Within LAK, Sr substituting for Ca in CaCuO2 [P4/mmm] (1 in 8) (remark: doubtful: it includes the strain energy of another functional's geometry) is found to have a ΔE_sub of 0.36 eV.

Cu substituting for Mg in Mg2Si [Fm-3m] (1 in 32) was studied in GGA-PBEsol (remark: doubtful), where its ΔE_sub equals 0.98 eV.